| Crystal | Space group | Case | Method | Result |
|---|---|---|---|---|
| LaScAl2N4 | R-3m | - | PET-OMat-S (machine-learned potential) | E_form -1.19 eV atom⁻¹ |
| alpha-Al2O3 | R-3c | at 15 GPa | rigid-ion Morse (force field) | lowest optical phonon frequency at Γ (imaginary shown as negative) 289.2 cm^-1 |
| Bi3SbSe2Te4 | - | 2D sheet, in-plane strain: -0.75%, biaxial | PET-OMat-S (machine-learned potential) | strain energy 0.715 meV atom⁻¹; average in-plane stress (tensile positive) -0.476 N/m |
| PtNiGeSi | Pmn2_1 | biaxial ε∥ = +1.2%, (001) plane | PET-OMat-S (machine-learned potential) | mean atomic volume 14.7 A^3/atom |